formula, space group, system, theory, result
HfPt2 intermetallic, "I4/mmm, #139", -, PET-OMAD-S (machine-learned potential), volume 17 A^3/atom
Cd5ZnSe5Te, "P1, #1", "S substitutional on Se (site 2 of 5), 1 in 10", evGW@r²SCAN, calculated largest gap near E_F 1.513 eV; calculated energy gap between occupied and unoccupied states 1.513 eV